Calculated properties

Y2VO4(PO4) (I-4m2), (110) surface plane, 2 O termination above YV, from the bulk band edges by HSE06 hybrid DFT → ionisation energy 8.90 eV
NaInW2O8 (P2/c), (010) surface, ending in 4 O over NaIn, from the bulk band edges by r2SCAN meta-GGA → ionisation energy 7.31 eV
Ga2Si2O7 (P2_1/c), (010) surface plane, 2 O termination above Ga, from the bulk band edges by r2SCAN meta-GGA → ionisation energy 8.37 eV
rhombohedral NaAsF6, (0001) surface plane, a half-occupied layer of Na termination above 3 F, from the bulk band edges by r2SCAN meta-GGA → ionisation energy 10.54 eV
AgC5O3NH4S (C2), (101) surface plane, O termination above H, from the bulk band edges by r2SCAN+rVV10 → ionisation energy 5.99 eV
MgZrNi2Bi2 (I-42d), (110) surface plane, MgZrNi2Bi2 termination above MgZrNi2Bi2, from the bulk band edges by HSE06 hybrid DFT → ionisation energy 3.84 eV
Ba2YInS5 (Cmc2_1), (010) surface plane, S termination above InS, from the bulk band edges by HSE06 hybrid DFT → ionisation energy 6.69 eV
TlFe2Se2 (Cmcm), (021) surface plane, a half-occupied layer of Fe termination above Se, from the bulk band edges by r2SCAN meta-GGA → ionisation energy 3.65 eV
Ba2Ti6O13 (C2/m), (001) surface, ending in Ba (out of BaTi) over O, from the bulk band edges by HSE06 hybrid DFT → ionisation energy 2.58 eV
ZnBeSe2 (Cm), (11-3) surface, ending in Se over ZnBeSe, from the bulk band edges by HSE06 hybrid DFT → ionisation energy 6.34 eV
Sr3ZnO4 (Cmmm), (221) surface plane, O termination above SrZn, from the bulk band edges by HSE06 hybrid DFT → ionisation energy 4.77 eV
alpha-HgI2, (114) surface plane, a half-occupied layer of I termination above a half-occupied layer of Hg, a half-occupied layer of I and I, from the bulk band edges by HSE06 hybrid DFT → ionisation energy 6.73 eV